Computed values

Calculations on the (10-10) w-BN surface (P63mc, hexagonal) (t_film = 8.8 Å) with DFT (PBEsol) yield an E_vac − E_CBM of 2.71 eV. In experiments on BN (cubic, F-43m), the electron affinity is -0.3 eV.